Calculated properties

Compound  Case  Theory  Remark  Height of Ta above the clean surface's top atoms [Å]  Displacement of Ta from the lattice site [Å]  Distance from Ta to the nearest Si [Å]  Bader charge of Ta [e]  Largest displacement of a host atom [Å]
substitutional Ta on the Ti site 4.5 Å below the Si-terminated C49-TiSi2(021) surface  axes a < c < b  rev-vdW-DF2  the real surface would probably be partly covered by its own adatoms  -4.45  0.02  2.61  0.82  0.04